Simulation summary

When a surface Zr atom (bonded to 7 O, and to O of the adsorbate; 1.7 Å below the adsorbate-free surface's top heavy atom) beside intact adsorbed Si(OEt)4 on ZrO$_{2}$(-111) (monoclinic, hydroxylated, bridging OH at 4.5 nm⁻²) (areal coverage of 0.75 per square nanometer) is calculated with PBEsol ΔSCF on r²SCAN+rVV10 geometries (remark: its lab check passed, but had no case like this; a bond of the surface opens; less sure for a transition metal in a compound), the core-level Zr 3d5/2 binding-energy shift (relative to the substrate's own line) is 0.28 eV.